DFT results

formula	symmetry	case	method	remark	result
AgLaNiZn	R3m, #160	at the lattice parameters of LaRhNiZn	DFT-PBEsol	-	electrical resistivity at 300 K 22.5 μΩ-cm
Al3Ga2N4P	Imm2, #44	-	evGW0@r²SCAN	-	theoretical electronic band gap 1.29 eV
Al6Si5	R-3c, #167	-1.6% equibiaxial strain in (0001)	MS-B86bl	-	cell volume per atom 18.9 Å³/atom
ErScO2	R-3m	-	DFT-r2SCAN	-	cell volume per atom 16.6 Å³/atom
HfAgZnIn	P4mm	-	HISS	-	minimum optical phonon frequency ω_min at the Γ point (imaginary modes negative) 81.50 cm⁻¹
AlAsInSb	Pmm2, #25	-	DFT-r2SCAN	-	longest Al bond length in the first coordination shell 2.656 Å
AlB2GaSb4	Cm, #8	-	TASK	-	hole eff. mass (directional harmonic avg.) 0.127 m0
TiRuPtAl	P4mm	-	DFT-HSE06	-	theoretical electronic band gap 0.00 eV
Al2RhRu	Fm-3m, #225	at the lattice parameters of RuNiAl2	DFT-PBEsol	-	λ 0.106; electronic MFP λe (T = 300 K) 45.16 nm
NiPd2Sn4	R-3m, #166	-	DFT-r2SCAN	-	E_form -0.32 eV per atom
NiP2Y	I-4m2, #119	-	PET-OMat-S (machine-learned potential)	-	minimum optical phonon frequency ω_min at the Γ point (imaginary modes negative) 161.2 cm⁻¹
AlBNP	Pmc2_1, #26	-	DFT (LDA)	-	E_form -0.73 eV per atom
BaGa2S2Se2	Cccm	-	PET-OMAD-S (machine-learned potential)	-	E_form -1.14 eV per atom
MoRuTi2	P4/mmm, #123	-	DFT-PBEsol	-	electronic density of states near the Fermi level (within about 0.2 eV) 0.788 states/eV per atom; average electron speed at the Fermi level 4.900 10⁵ m/s; arithmetic mean of the Voigt and Reuss shear moduli 82.19 GPa; Hill Young's modulus EH 218.0 GPa; c11 341.5 GPa; c12 157.5 GPa
Ag2YZn2	I4/mmm, #139	-	SG4	-	minimum optical phonon frequency ω_min at the Γ point (imaginary modes negative) 102.3 cm⁻¹
La8O3Se	Cm, #8	-	DFT-r2SCAN	-	theoretical electronic band gap 0.00 eV
Mo2PtNi	P4/mmm	-	r²SCAN+rVV10	-	theoretical electronic band gap 0.00 eV
Ba4Cl3I2Sb	Cm, #8	-	DFT-r2SCAN	-	zero-frequency electronic refractive index (directional average) 1.931
CuLuSi	P6_3mc, #186	+1% equibiaxial strain in (0001)	mTASK	-	theoretical electronic band gap 0.00 eV
γ'-CMo	P6_3/mmc, #194	-	DFT (LDA)	-	electronic density of states near the Fermi level (within about 0.2 eV) 0.351 states/eV per atom
Al3AsSb2	I-4m2	-3% uniaxial strain along [001]	WC	-	theoretical direct gap Eg,dir 0.830 eV
B2CoMo2	Immm, #71	+1% equibiaxial strain in (001)	vdW-DF-cx	-	electronic density of states near the Fermi level (within about 0.2 eV) 0.542 states/eV per atom
Ti5TaAl2C4	P3m1	-	DFT-PBEsol	without LO-TO splitting	maximum zone-center phonon frequency (no LO-TO splitting) 678 cm⁻¹
LiNOSi	Pmmn, #59	-	BLYP	doubtful	hole eff. mass (directional harmonic avg.) 0.714 m0